Relaxed structures from a DFT study of Ir on Si's site at the Lomer edge dislocation in Si (Fd-3m)

They can include metastable forms and reference structures, such as a clean host or a free molecule. Learned potentials proposed many of the starting structures, and made any amorphous part.

The defect in the dipole's cell (IrSi559), relaxed in r2SCAN:
560
Lattice="19.118 -19.3038 -1.9265 19.1181 19.3038 1.9234 0 0 15.3992" pbc="T T T"
Si 29.315 -4.442 -0.184
Si 19.207 -17.248 0
Si 21.22 -15.862 -0.001
Si 17.389 -15.849 -0.003
Si 15.891 -11.688 -0.003
Si 19.628 -11.741 -0.002
Si 23.471 -11.724 -0.002
Si 12.125 -11.567 -0.003
Si 25.448 -10.354 -0.004
Si 14.048 -10.3 -0.002
Si 17.779 -10.324 -0.003
Si 21.548 -10.343 -0.003
Si 8.273 -6.475 0
Si 12.11 -6.475 -0.001
Si 15.818 -6.313 -0.001
Si 19.52 -6.194 -0.002
Si 23.386 -6.163 0
Si 27.367 -5.974 -0.032
Si 31.261 -5.976 -0.03
Si 10.192 -5.238 0
Si 6.492 -5.023 0.001
Si 13.893 -5.023 -0.001
Si 17.569 -4.814 -0.002
Si 21.382 -4.803 -0.003
Si 25.269 -4.729 -0.016
Si 33.359 -4.731 -0.015
Si 9.001 -1.241 0
Si 11.382 -1.242 0
Si 5.418 -0.761 0.001
Si 14.964 -0.76 -0.001
Si 1.553 -0.706 0.001
Si 18.832 -0.706 -0.001
Si 22.701 -0.664 -0.003
Si 35.924 -0.664 -0.002
Si 26.644 -0.595 -0.049
Si 31.983 -0.597 -0.047
Si 18.853 -18.592 1.924
Si 17.58 -14.491 1.922
Si 21.399 -14.492 1.924
Si 19.53 -13.109 1.922
Si 23.398 -13.127 1.923
Si 15.822 -13.003 1.922
Si 10.192 -9.02 1.925
Si 14.045 -9.017 1.924
Si 17.778 -8.988 1.923
Si 21.548 -8.954 1.923
Si 25.455 -8.912 1.915
Si 29.313 -8.897 1.913
Si 8.263 -7.751 1.925
Si 12.124 -7.751 1.925
Si 15.889 -7.626 1.924
Si 19.622 -7.563 1.923
Si 23.463 -7.565 1.922
Si 27.38 -7.446 1.898
Si 10.191 -3.991 1.925
Si 6.584 -3.722 1.925
Si 13.799 -3.721 1.924
Si 17.378 -3.457 1.922
Si 21.206 -3.432 1.921
Si 25.158 -3.339 1.915
Si 33.469 -3.341 1.917
Si 29.315 -3.075 1.862
Si 8.504 -2.475 1.925
Si 11.879 -2.475 1.925
Si 4.989 -2.095 1.925
Si 15.394 -2.093 1.923
Si 19.191 -2.049 1.923
Si 23.052 -2.018 1.92
Si 35.575 -2.019 1.921
Si 27.052 -1.886 1.909
Si 31.576 -1.887 1.91
Si 7.941 1.903 1.925
Si 12.442 1.903 1.925
Si 3.944 2.027 1.925
Si 16.441 2.026 1.924
Si 20.299 2.055 1.924
Si 24.103 2.085 1.916
Si 34.524 2.087 1.916
Si 27.627 2.447 1.906
Si 31.003 2.447 1.907
Si 10.191 3.123 1.925
Si 6.047 3.352 1.925
Si 14.338 3.351 1.925
Si 18.286 3.441 1.925
Si 22.121 3.454 1.923
Si 25.71 3.704 1.919
Si 32.919 3.704 1.918
Si 29.315 3.966 1.912
Si 8.259 7.5 1.923
Si 12.128 7.5 1.923
Si 16.034 7.578 1.925
Si 19.878 7.561 1.924
Si 23.614 7.615 1.922
Si 27.381 7.736 1.921
Si 10.194 8.949 1.92
Si 14.057 8.948 1.923
Si 17.957 8.958 1.924
Si 21.727 8.979 1.924
Si 25.459 9.003 1.923
Si 29.313 9.005 1.922
Si 23.685 12.99 1.925
Si 16.122 13.139 1.927
Si 19.985 13.107 1.926
Si 18.125 14.498 1.924
Si 21.935 14.488 1.924
Si 19.203 -17.249 3.849
Si 21.218 -15.863 3.848
Si 17.39 -15.846 3.848
Si 15.89 -11.69 3.848
Si 19.627 -11.742 3.848
Si 23.474 -11.721 3.846
Si 12.122 -11.573 3.849
Si 14.046 -10.304 3.849
Si 17.778 -10.325 3.848
Si 21.548 -10.344 3.848
Si 25.452 -10.349 3.843
Si 8.272 -6.475 3.85
Si 12.111 -6.475 3.849
Si 15.82 -6.312 3.848
Si 19.525 -6.193 3.847
Si 23.394 -6.161 3.846
Si 27.352 -6.02 3.837
Si 31.274 -6.021 3.838
Si 10.192 -5.238 3.849
Si 13.895 -5.023 3.849
Si 17.574 -4.814 3.847
Si 21.391 -4.803 3.846
Si 25.285 -4.732 3.842
Si 33.341 -4.734 3.844
Si 29.313 -4.558 3.815
Si 9.001 -1.241 3.849
Si 11.382 -1.242 3.85
Si 14.968 -0.761 3.848
Si 18.839 -0.707 3.848
Si 22.716 -0.668 3.846
Si 35.91 -0.668 3.847
Si 31.969 -0.55 3.843
Si 26.66 -0.549 3.842
Si 7.547 0.551 3.85
Si 12.835 0.551 3.849
Si 16.777 0.673 3.849
Si 20.654 0.711 3.848
Si 24.53 0.762 3.847
Si 34.1 0.763 3.846
Si 28.124 1.235 3.844
Si 30.506 1.234 3.845
Si 10.193 4.586 3.849
Si 14.213 4.75 3.849
Si 6.173 4.751 3.849
Si 18.106 4.811 3.85
Si 21.926 4.81 3.847
Si 25.611 5.008 3.844
Si 33.015 5.008 3.843
Si 29.313 5.216 3.838
Si 8.232 6.051 3.848
Si 12.153 6.051 3.848
Si 16.106 6.175 3.85
Si 19.977 6.193 3.849
Si 23.686 6.3 3.847
Si 27.397 6.458 3.844
Si 31.232 6.458 3.844
Si 21.727 10.315 3.85
Si 25.458 10.286 3.849
Si 14.052 10.39 3.843
Si 16.043 11.737 3.849
Si 19.884 11.739 3.85
Si 23.616 11.676 3.85
Si 12.128 11.856 3.825
Si 22.123 15.845 3.849
Si 18.299 15.87 3.849
Si 20.314 17.253 3.849
Si 6.49 -5.024 3.85
Si 5.414 -0.762 3.85
Si 1.546 -0.708 3.85
Si 3.607 0.673 3.85
Si 17.958 10.347 3.85
Si 18.853 -18.593 5.773
Si 17.58 -14.492 5.774
Si 21.4 -14.49 5.772
Si 19.53 -13.11 5.773
Si 23.4 -13.124 5.772
Si 15.822 -13.003 5.774
Si 10.192 -9.02 5.774
Si 14.046 -9.017 5.772
Si 17.78 -8.987 5.772
Si 21.55 -8.952 5.772
Si 25.453 -8.918 5.772
Si 29.312 -8.908 5.773
Si 8.262 -7.751 5.774
Si 12.124 -7.75 5.774
Si 15.89 -7.626 5.772
Si 19.623 -7.562 5.772
Si 23.467 -7.562 5.772
Si 27.378 -7.462 5.772
Si 10.191 -3.991 5.774
Si 6.583 -3.721 5.775
Si 13.799 -3.721 5.773
Si 17.381 -3.457 5.772
Si 21.21 -3.433 5.771
Si 25.16 -3.341 5.772
Si 33.467 -3.343 5.773
Si 29.315 -3.103 5.773
Si 8.503 -2.475 5.774
Si 11.879 -2.475 5.774
Si 4.987 -2.096 5.775
Si 15.396 -2.094 5.773
Si 19.194 -2.05 5.773
Si 23.054 -2.018 5.772
Si 35.572 -2.019 5.772
Si 27.055 -1.892 5.772
Si 31.573 -1.892 5.773
Si 7.941 1.903 5.774
Si 12.443 1.903 5.774
Si 3.943 2.027 5.775
Si 16.442 2.026 5.773
Si 20.303 2.054 5.772
Si 24.103 2.092 5.773
Si 34.525 2.094 5.772
Si 27.628 2.466 5.771
Si 31.001 2.466 5.773
Si 10.191 3.123 5.774
Si 6.047 3.352 5.774
Si 14.338 3.351 5.774
Si 18.287 3.439 5.774
Si 22.12 3.456 5.774
Si 25.708 3.712 5.773
Si 32.922 3.713 5.771
Si 29.315 3.983 5.772
Si 8.26 7.503 5.771
Si 12.128 7.502 5.772
Si 16.031 7.58 5.773
Si 19.879 7.56 5.774
Si 23.615 7.612 5.773
Si 27.383 7.73 5.772
Si 10.194 8.952 5.768
Si 14.054 8.953 5.77
Si 17.957 8.957 5.774
Si 21.728 8.977 5.774
Si 25.462 8.999 5.773
Si 29.313 9.002 5.773
Si 23.682 12.991 5.774
Si 16.113 13.14 5.773
Si 19.979 13.108 5.774
Si 18.116 14.499 5.773
Si 21.93 14.487 5.774
Si 19.207 -17.247 7.697
Si 21.22 -15.861 7.696
Si 17.389 -15.849 7.699
Si 15.891 -11.689 7.699
Si 19.628 -11.741 7.697
Si 23.474 -11.722 7.698
Si 12.124 -11.568 7.699
Si 14.048 -10.301 7.698
Si 17.779 -10.324 7.697
Si 21.549 -10.344 7.696
Si 25.452 -10.35 7.701
Si 8.272 -6.475 7.699
Si 12.111 -6.475 7.698
Si 15.82 -6.312 7.697
Si 19.526 -6.193 7.696
Si 23.394 -6.162 7.698
Si 27.352 -6.02 7.707
Si 31.274 -6.021 7.708
Si 10.192 -5.238 7.699
Si 6.49 -5.023 7.699
Si 13.895 -5.023 7.698
Si 17.574 -4.814 7.697
Si 21.391 -4.803 7.697
Si 25.285 -4.732 7.701
Si 33.341 -4.734 7.702
Si 29.313 -4.558 7.731
Si 9.001 -1.241 7.699
Si 11.382 -1.242 7.699
Si 5.414 -0.762 7.699
Si 14.968 -0.761 7.697
Si 1.546 -0.708 7.7
Si 18.839 -0.707 7.697
Si 22.716 -0.668 7.697
Si 35.91 -0.668 7.698
Si 31.969 -0.55 7.703
Si 26.66 -0.55 7.703
Si 7.547 0.551 7.699
Si 12.836 0.551 7.698
Si 3.607 0.672 7.699
Si 16.777 0.673 7.698
Si 20.655 0.711 7.698
Si 24.53 0.762 7.699
Si 34.1 0.763 7.698
Si 28.124 1.235 7.698
Si 30.506 1.234 7.7
Si 10.193 4.588 7.699
Si 6.174 4.753 7.698
Si 14.212 4.751 7.699
Si 18.105 4.812 7.698
Si 21.926 4.81 7.699
Si 25.611 5.007 7.701
Si 33.015 5.008 7.7
Si 29.313 5.215 7.706
Si 8.233 6.054 7.699
Si 12.152 6.054 7.699
Si 16.105 6.177 7.699
Si 19.976 6.193 7.699
Si 23.686 6.299 7.7
Si 27.397 6.458 7.701
Si 31.231 6.458 7.7
Si 17.956 10.349 7.699
Si 21.725 10.316 7.698
Si 25.457 10.287 7.697
Si 14.054 10.384 7.699
Si 16.04 11.74 7.699
Si 19.882 11.74 7.699
Si 23.615 11.677 7.698
Si 12.128 11.842 7.7
Si 22.12 15.844 7.699
Si 18.296 15.868 7.699
Si 20.311 17.252 7.698
Si 18.861 -18.59 9.621
Si 17.581 -14.491 9.623
Si 21.399 -14.492 9.622
Si 19.53 -13.109 9.622
Si 23.398 -13.127 9.622
Si 15.822 -13.003 9.623
Si 10.192 -9.018 9.623
Si 14.046 -9.015 9.623
Si 17.779 -8.987 9.621
Si 21.548 -8.954 9.621
Si 25.455 -8.912 9.629
Si 29.312 -8.897 9.632
Si 8.262 -7.75 9.624
Si 12.124 -7.75 9.623
Si 15.89 -7.625 9.622
Si 19.622 -7.562 9.621
Si 23.463 -7.565 9.622
Si 27.38 -7.446 9.647
Si 10.191 -3.991 9.623
Si 6.584 -3.722 9.624
Si 13.799 -3.721 9.622
Si 17.378 -3.457 9.621
Si 21.207 -3.432 9.622
Si 25.159 -3.339 9.628
Si 33.469 -3.341 9.629
Si 8.504 -2.475 9.623
Si 11.879 -2.475 9.623
Si 4.989 -2.095 9.624
Si 15.394 -2.093 9.622
Si 19.191 -2.049 9.622
Si 23.052 -2.018 9.624
Si 35.575 -2.019 9.624
Si 27.052 -1.886 9.636
Si 31.576 -1.887 9.636
Si 7.941 1.903 9.623
Si 12.442 1.903 9.623
Si 3.945 2.027 9.624
Si 16.441 2.027 9.622
Si 20.299 2.055 9.621
Si 24.102 2.086 9.629
Si 34.524 2.086 9.629
Si 27.626 2.447 9.637
Si 31.002 2.447 9.638
Si 10.191 3.124 9.623
Si 6.048 3.353 9.623
Si 14.337 3.352 9.623
Si 18.286 3.44 9.623
Si 22.12 3.454 9.624
Si 25.71 3.703 9.626
Si 32.919 3.704 9.625
Si 29.315 3.966 9.632
Si 8.259 7.502 9.626
Si 12.127 7.502 9.626
Si 16.032 7.58 9.625
Si 19.878 7.56 9.623
Si 23.614 7.614 9.623
Si 27.38 7.736 9.623
Si 10.193 8.952 9.63
Si 14.053 8.953 9.628
Si 17.956 8.957 9.623
Si 21.727 8.978 9.623
Si 25.459 9.003 9.623
Si 29.313 9.004 9.623
Si 23.682 12.991 9.622
Si 16.113 13.14 9.625
Si 19.979 13.108 9.624
Si 18.116 14.499 9.625
Si 21.93 14.487 9.624
Si 29.315 -3.075 9.684
Si 19.207 -17.248 11.548
Si 21.22 -15.863 11.547
Si 17.391 -15.847 11.547
Si 15.892 -11.688 11.547
Si 19.628 -11.741 11.547
Si 23.471 -11.724 11.547
Si 12.125 -11.567 11.548
Si 25.448 -10.355 11.548
Si 14.048 -10.3 11.548
Si 17.779 -10.323 11.547
Si 21.548 -10.344 11.547
Si 8.273 -6.475 11.549
Si 12.11 -6.475 11.548
Si 15.818 -6.312 11.546
Si 19.52 -6.194 11.545
Si 23.386 -6.162 11.544
Si 10.192 -5.237 11.548
Si 6.492 -5.023 11.549
Si 13.893 -5.022 11.547
Si 17.569 -4.813 11.547
Si 21.382 -4.803 11.547
Si 9.001 -1.241 11.548
Si 11.382 -1.242 11.548
Si 5.418 -0.761 11.549
Si 14.964 -0.76 11.546
Si 1.553 -0.707 11.549
Si 18.832 -0.706 11.546
Si 22.701 -0.664 11.546
Si 35.924 -0.664 11.547
Si 7.549 0.552 11.548
Si 12.834 0.552 11.548
Si 3.611 0.673 11.549
Si 16.774 0.673 11.547
Si 20.647 0.713 11.545
Si 10.193 4.585 11.549
Si 14.212 4.75 11.549
Si 6.173 4.751 11.549
Si 18.106 4.81 11.548
Si 21.925 4.811 11.548
Si 25.611 5.007 11.549
Si 33.015 5.008 11.548
Si 29.313 5.221 11.55
Si 8.232 6.051 11.55
Si 12.153 6.05 11.55
Si 16.106 6.175 11.549
Si 19.976 6.194 11.548
Si 23.686 6.3 11.549
Si 27.395 6.46 11.548
Si 31.233 6.46 11.547
Si 17.958 10.347 11.548
Si 21.726 10.315 11.548
Si 25.457 10.288 11.547
Si 16.043 11.737 11.55
Si 19.883 11.739 11.548
Si 23.615 11.678 11.548
Si 22.123 15.845 11.548
Si 18.299 15.87 11.549
Si 20.314 17.253 11.548
Si 27.367 -5.974 11.576
Si 31.261 -5.976 11.577
Si 25.269 -4.729 11.56
Si 33.358 -4.731 11.561
Si 26.643 -0.595 11.592
Si 31.981 -0.598 11.595
Si 24.529 0.751 11.554
Si 34.099 0.75 11.555
Si 28.117 1.196 11.557
Si 30.511 1.194 11.558
Si 14.051 10.39 11.556
Si 12.127 11.857 11.574
Si 29.315 -4.441 11.73
Si 18.86 -18.59 13.475
Si 17.581 -14.491 13.472
Si 21.399 -14.492 13.472
Si 19.53 -13.109 13.472
Si 23.398 -13.127 13.472
Si 15.822 -13.003 13.472
Si 10.192 -9.018 13.473
Si 14.046 -9.015 13.472
Si 17.779 -8.986 13.472
Si 21.548 -8.952 13.471
Si 25.45 -8.918 13.472
Si 29.313 -8.897 13.472
Si 8.262 -7.75 13.474
Si 12.124 -7.749 13.473
Si 15.89 -7.624 13.472
Si 19.622 -7.561 13.471
Si 23.463 -7.562 13.471
Si 27.368 -7.456 13.472
Si 10.191 -3.993 13.474
Si 6.589 -3.723 13.474
Si 13.793 -3.723 13.473
Si 17.361 -3.458 13.471
Si 21.166 -3.436 13.471
Si 25.059 -3.324 13.471
Si 33.568 -3.326 13.473
Ir 29.313 -2.913 13.473
Si 8.507 -2.475 13.474
Si 11.877 -2.475 13.474
Si 4.999 -2.095 13.475
Si 15.384 -2.092 13.472
Si 31.598 -2.053 13.474
Si 19.168 -2.05 13.472
Si 22.992 -2.018 13.472
Si 27.029 -2.049 13.471
Si 35.635 -2.02 13.472
Si 7.942 1.903 13.474
Si 12.442 1.902 13.473
Si 3.945 2.026 13.474
Si 16.441 2.026 13.473
Si 20.3 2.054 13.472
Si 24.098 2.088 13.472
Si 34.529 2.089 13.471
Si 27.63 2.451 13.471
Si 30.998 2.451 13.472
Si 10.191 3.122 13.474
Si 6.047 3.352 13.474
Si 14.337 3.351 13.474
Si 18.286 3.439 13.473
Si 22.118 3.456 13.473
Si 25.71 3.702 13.473
Si 32.919 3.702 13.471
Si 29.315 3.972 13.472
Si 8.259 7.5 13.474
Si 12.128 7.499 13.475
Si 16.034 7.577 13.473
Si 19.878 7.561 13.473
Si 23.614 7.614 13.472
Si 27.38 7.736 13.472
Si 10.194 8.949 13.478
Si 14.057 8.948 13.475
Si 17.957 8.958 13.474
Si 21.727 8.979 13.473
Si 25.459 9.003 13.473
Si 29.313 9.005 13.472
Si 23.685 12.991 13.472
Si 16.122 13.139 13.472
Si 19.985 13.107 13.472
Si 18.125 14.499 13.474
Si 21.935 14.488 13.474
Si 7.549 0.552 15.399
Si 12.834 0.552 15.399
Si 3.611 0.673 15.4
Si 16.774 0.673 15.399
Si 20.647 0.714 15.4
Si 24.53 0.751 15.39
Si 34.099 0.751 15.389
Si 28.118 1.195 15.385
Si 30.511 1.194 15.387
Si 10.193 4.585 15.399
Si 14.213 4.749 15.399
Si 6.173 4.75 15.398
Si 18.106 4.81 15.398
Si 21.925 4.811 15.398
Si 25.611 5.007 15.395
Si 33.015 5.008 15.394
Si 29.313 5.221 15.394
Si 12.153 6.05 15.399
Si 8.232 6.05 15.399
Si 16.106 6.175 15.399
Si 19.976 6.194 15.399
Si 23.686 6.3 15.397
Si 27.395 6.46 15.396
Si 31.233 6.46 15.395
Si 17.958 10.349 15.399
Si 21.726 10.316 15.398
Si 25.457 10.288 15.397
Si 14.056 10.384 15.399
Si 16.043 11.74 15.399
Si 19.883 11.741 15.399
Si 23.615 11.678 15.398
Si 12.139 11.847 15.399
Si 22.14 15.844 15.399
Si 18.34 15.867 15.399
Si 20.338 17.253 15.398
